DFT results

According to HSE06, Na substituting for Ba (5-fold site) in Ba2OFAt (C2/m) (1 in 12) has a calculated largest spacing between adjacent energy levels near the Fermi level of 2.566 eV, a calculated energy gap between occupied and unoccupied states of 1.325 eV, a cell spin magnetic moment of 1 μ_B and a largest on-site spin moment of 0.511 μ_B.
According to r2SCAN, a (001)-oriented slab of NiGaO3 (approximately 9 Å in thickness, {0001}-oriented in the parent hexagonal frame, scandium in place of the outermost gallium) has a largest on-site spin moment of 1.586 μ_B.